First-principles data

Compound	Symmetry	Case	Method	Result
trigonal ordered NaCuBr0.5Cl0.5I	P3m1	periodic 2/2 multilayer	DFT-HSE06	density 3.662 g/cm³; mean distance to the nearest neighbour 2.570 Å; lattice constant a 4.426 Å; lattice constant c 28.99 Å; mean distance from Br to its 4 nearest neighbours 2.700 Å; mean distance from Cl to its 4 nearest neighbours 2.586 Å
tetragonal Co1 Ge4 La2 Pd1 Si2	P4mm	periodic 2/2 multilayer	DFT-r2SCAN	volume 18.8 Å³ per atom
Zr4MnFeZn2	Pmma	2 + 2 superlattice	DFT-r2SCAN	density of states within about 0.4 eV of the Fermi level 0.581 states/eV per atom
monoclinic Al2 Co2 Pt2 Ta1 Ti1	P2/m	periodic 2/2 multilayer	v2-sregTM	density of states within about 0.4 eV of the Fermi level 0.751 states/eV per atom